Calculated properties

At the rev-vdW-DF2 level, subsurface interstitial F under the Al-terminated Al3Ti(110) surface (1.4 F atoms/nm², most stable site 2.15 to 5 Å deep) (remark: this method missed its lab check on pure metals) shows a F absorption energy relative to gas-phase HF − ½ H2 (negative = exothermic) of 0.66 eV and a ΔE vs. F(ads) of 2.18 eV.

At the RPBE on rescaled rev-vdW-DF2 geometries level, interstitial B in the subsurface region of the Mo/Si-terminated tetragonal MoSi2(110) surface (1.9 B atoms/nm², most stable site 2.15 to 4.3 Å deep) (remark: the same calculation in rev-vdW-DF2 missed its lab check on pure metals) shows an absorption energy of B relative to BH3(g) − 3/2 H2(g) (negative = exothermic) of 0.69 eV and a ΔE vs. B(ads) of 0.83 eV.

According to r2SCAN+rVV10 on rescaled rev-vdW-DF2 geometries, oxygen interstitial in the subsurface region of Rh(100) (1.7 O atoms/nm², most stable site 2.15 to 4.3 Å deep) (remark: the same calculation in rev-vdW-DF2 missed its lab check on pure metals) has a ΔE_abs of O vs. gas-phase H2O − H2 (negative = exothermic) of 3.46 eV and a ΔE vs. O(ads) of 3.32 eV.

According to r2SCAN+rVV10 on rescaled rev-vdW-DF2 geometries, an interstitial C atom beneath the Al3Ta(110) surface with Al termination (1.4 C atoms/nm², most stable site up to 2.15 Å deep) (remark: the same calculation in rev-vdW-DF2 missed its lab check on pure metals) has a ΔE_abs of C vs. gas-phase CH4 − 2 H2 (negative = exothermic) of 2.23 eV and a ΔE vs. C(ads) of -0.71 eV.